Calculated properties

4H-SiC, interstitial O atom paired with a C interstitial (O_i–C_i), N↑ − N↓ equivalent to 1 μB at q = -1 and 0 μB at q = -2 by DD-r2SCAN -> transition level ε(−/2−) measured from the VBM 3.15 eV, transition level ε(−/2−) measured down from the CBM 0.35 eV
rutile GeO2 (P42/mnm), vanadium (V, which isn't a vacancy) on Ge's site, in its lowest form at each charge by HSE06 (remark: not checked against measurements) -> transition level ε(0/−) measured from the VBM 2.71 eV, d(ET − EV)/dp, 0/-1 level 20 meV/GPa, pressure dependence of the (0/-1) level depth below EC, d(EC − ET)/dP 33 meV/GPa
cubic Y2O3 (Ia-3), F on O's site, net spin 1 μB at charge 0 and 0 μB at charge -1, in a metastable form at charge -1 by HISS (remark: the host itself traps this carrier about as well; this method missed its lab check) -> transition level ε(0/−) measured from the VBM 6.28 eV, transition level ε(0/−) measured down from the CBM 0.14 eV
Te-site F in free-standing GaTe single layer by r2SCAN+rVV10 + spin-orbit coupling (remark: such values missed their lab check) -> transition level ε(+/0) measured from the VBM 0.70 eV, transition level ε(+/0) measured down from the CBM 1.01 eV, defect level ε(+1/0) with respect to the vacuum level -4.71 eV, transition level ε(0/−) measured from the VBM 1.02 eV, transition level ε(0/−) measured down from the CBM 0.69 eV, defect level ε(0/-1) with respect to the vacuum level -4.39 eV
beta-Ga2O3 (C2/m), Se on O's site, on the O site with 3 Ga neighbours at a mean 1.91 Å, net spin 0 μB at charge +2 and 1 μB at charge +1 by r2SCAN (remark: one charge is never the lowest (negative U); this method missed its lab check) -> transition level ε(2+/+) measured from the VBM 0.88 eV, transition level ε(2+/+) measured down from the CBM 2.14 eV
zinc-blende AlAs (F-43m), vanadium (V, which isn't a vacancy) on Al's site, net spin 2 μB at charge 0 and 3 μB at charge -1 by HISS (remark: this method missed its lab check) -> transition level ε(0/−) measured from the VBM 1.63 eV, transition level ε(0/−) measured down from the CBM 0.75 eV
HfZrO4 (Pc), Au on Hf's site, net spin 0 μB at charge -3 and 1 μB at charge -4 by HSE06 (remark: it has rearranged away from the named sites; one charge is never the lowest (negative U)) -> transition level ε(3−/4−) measured from the VBM 5.26 eV, transition level ε(3−/4−) measured down from the CBM 0.36 eV
baddeleyite (ZrO2), Ir atom occupying a Zr lattice site (Ir_Zr), N↑ − N↓ equivalent to 4 μB at q = +3 and 3 μB at q = +2 by HSE06 (remark: the spin is unsure; the host itself traps this carrier about as well) -> transition level ε(3+/2+) measured from the VBM 0.29 eV, transition level ε(3+/2+) measured down from the CBM 5.00 eV
diamond-cubic Ge, substitutional In paired with substitutional In (In_Ge–In_Ge), N↑ − N↓ equivalent to 0 μB at q = 0 and 1 μB at q = -1 by HSE06 (remark: the pair isn't bound at some charges) -> transition level ε(0/−) measured from the VBM 0.29 eV, transition level ε(0/−) measured down from the CBM 0.50 eV
isolated F adatom on a freestanding 2H-phase MoS2 monolayer biaxially stretched by 2% by r2SCAN+rVV10 + spin-orbit coupling (remark: such values missed their lab check) -> transition level ε(+/0) measured from the VBM 0.48 eV, transition level ε(+/0) measured down from the CBM 0.81 eV, defect level ε(+1/0) with respect to the vacuum level -5.53 eV, transition level ε(0/−) measured from the VBM 1.02 eV, transition level ε(0/−) measured down from the CBM 0.27 eV, defect level ε(0/-1) with respect to the vacuum level -4.99 eV
cubic perovskite SrTiO3, Pt atom occupying a Sr lattice site (Pt_Sr) by HSE06 (remark: not converged with the cell's size; spin-orbit coupling matters here, and is left out; less sure for a partly filled d or f shell; a charge may not be stable; an unsure finite-size correction; the carriers may be the host's own; the host's gap is unsure) -> transition level ε(6+/5+) measured from the VBM 0.05 eV, transition level ε(6+/5+) measured down from the CBM 3.28 eV
anatase TiO2 (I41/amd), Co on Ti's site, net spin 4 μB at charge -1 and 3 μB at charge -2 by HISS (remark: this method missed its lab check) -> transition level ε(−/2−) measured from the VBM 2.66 eV, transition level ε(−/2−) measured down from the CBM 1.80 eV
ordered Mg0.75Cd0.25Te (P-43m), Sc atom occupying a Mg lattice site (Sc_Mg), ordered phase of the alloy by r2SCAN+rVV10 with HSE06 band edges + a polaron self-interaction correction (remark: spin-orbit coupling matters here, and is left out; less sure for a partly filled d or f shell; the host's gap may be too narrow; this method missed its lab check) -> transition level ε(+/0) measured from the VBM 1.94 eV, transition level ε(+/0) measured down from the CBM 0.82 eV
cubic Sc2O3 (Ia-3), N atom occupying an O lattice site paired with a Mg atom occupying a Sc lattice site (N_O–Mg_Sc), energetically preferred configuration in each charge state by r2SCAN (remark: not checked against measurements) -> transition level ε(2+/+) measured from the VBM 1.39 eV, d(ET − EV)/dp, +2/+1 level -24 meV/GPa, pressure dependence of the (+2/+1) level depth below EC, d(EC − ET)/dP 32 meV/GPa
cubic CaF2, O atom occupying a F lattice site (O_F), N↑ − N↓ equivalent to 0 μB at q = +1 and 1 μB at q = 0 by DD-r2SCAN -> transition level ε(+/0) measured from the VBM 3.96 eV, transition level ε(+/0) measured down from the CBM 8.80 eV
rhombohedral perovskite LaAlO3, Ta atom occupying a La lattice site (Ta_La) by G0W0 from r2SCAN + r2SCAN relaxation energies (remark: spin-orbit coupling matters here, and is left out; less sure for a partly filled d or f shell; r2SCAN misplaces the host's 4f levels; the host's gap may be too narrow; not converged with the cell's size; not checked against measurements) -> transition level ε(2+/+) measured from the VBM 3.59 eV
Sc atom dissolved interstitially in amorphous Si2N2O, mean of per-cell minimum-energy sites by DD-PBE0 on r2SCAN geometries (remark: not checked against measurements; a learned potential made the glass; the guest binds to a flaw of the glass in some cells) -> transition level ε(3+/+) measured from the VBM 1.86 eV
β-Si3N4, N vacancy paired with an O atom occupying a N lattice site (V_N–O_N), at N sites with 3 Si neighbors (average 1.73 Å) and 3 Si neighbors (average 1.74 Å), spin moment 0 μB in the 0 charge state and 1 μB in the -1 charge state, with the -1 charge state in a metastable structure by r2SCAN (remark: this method missed its lab check) -> transition level ε(0/−) measured from the VBM 3.85 eV, transition level ε(0/−) measured down from the CBM 1.14 eV
ordered Sc0.125Al0.875N (Cm), Pt atom occupying a Sc lattice site (Pt_Sc), ordered phase of the alloy by DD-RSH-CAM (remark: spin-orbit coupling matters here, and is left out; less sure for a partly filled d or f shell) -> transition level ε(−/2−) measured from the VBM 4.29 eV, transition level ε(−/2−) measured down from the CBM 1.72 eV, transition level ε(2−/3−) measured from the VBM 4.87 eV, transition level ε(2−/3−) measured down from the CBM 1.13 eV
zincblende GaP (F-43m), vanadium atom occupying a Ga lattice site, N↑ − N↓ equivalent to 2 μB at q = 0 and 3 μB at q = -1 by DD-r2SCAN -> transition level ε(0/−) measured from the VBM 1.64 eV, transition level ε(0/−) measured down from the CBM 0.71 eV
ZnTe (F-43m), P on Te's site next to a vacancy of Zn, in its lowest form at each charge by HSE06 (remark: the pair may not be bound; not checked against measurements) -> transition level ε(−/2−) measured from the VBM 0.72 eV, d(ET − EV)/dp, -1/-2 level -85 meV/GPa, pressure dependence of the (-1/-2) level depth below EC, d(EC − ET)/dP 195 meV/GPa
Zn2SnO4 (P4_122), interstitial Mo atom (Mo_i) by r2SCAN with HSE06 band edges (remark: a lower state may be missing; less sure for a partly filled d or f shell; an unsure finite-size correction; a charge may not be stable; the host's gap may be too narrow) -> transition level ε(6+/5+) measured from the VBM 0.98 eV, transition level ε(6+/5+) measured down from the CBM 2.29 eV
ordered In0.5Al0.5P (P-4m2), Ti atom occupying an Al lattice site (Ti_Al) by G0W0 from r2SCAN + r2SCAN relaxation energies (remark: less sure for a partly filled d or f shell; not converged with the cell's size; not checked against measurements) -> transition level ε(+/0) measured from the VBM 1.17 eV
diamond cubic Si (Fd-3m), Ga-vacancy complex (V_Si–Ga_Si), energetically preferred configuration in each charge state by DD-r2SCAN -> transition level ε(+/0) measured from the VBM 0.24 eV, d(ET − EV)/dp, +1/0 level -23 meV/GPa, pressure dependence of the (+1/0) level depth below EC, d(EC − ET)/dP 6 meV/GPa